DFT results

crystal; symmetry; functional; result
CmWO3N; Cc; r²SCAN+rVV10; "maximum local magnetic moment 6.47 μB; Js 0.00 T; energy of the lowest non-ferromagnetic order relative to the ferromagnetic state -7 meV per magnetic atom"
rhombohedral Li3Sc3Te2O12; #146; r²SCAN+rVV10; formation energy -2.5 eV atom⁻¹